Simulation summary

crystal	symmetry	case	functional	remark	average volume per atom [Å³/atom]
tetragonal SbOBr	P4/nmm, #129	-	r2SCAN+rVV10	-	20
monoclinic C<sub>2</sub>H<sub>6</sub>Cl<sub>2</sub>SO	P2<sub>1</sub>, #4	under 4 GPa pressure	PET-MAD-S 1.6+D3(BJ) (machine-learned potential)	-	10
PrAgAl3	I4mm	-	PBEsol+U	doubtful: the cell isn't fully relaxed	20
hexagonal Zr<sub>2</sub>S	P6<sub>3</sub>/mmc, #194	-	r²SCAN	-	20
tetragonal CaPt<sub>2</sub>ZnGe	P4/nmm, #129	-	PET-OMat-S (machine-learned potential)	-	19
orthorhombic CSi<sub>5</sub>	C222, #21	-	PET-OMat-S (machine-learned potential)	-	17
tetragonal SrCuTeF	P4/nmm, #129	-	r²SCAN	-	21
CoCu7	P-6m2	-	SevenNet-l3i5 (machine-learned potential)	-	12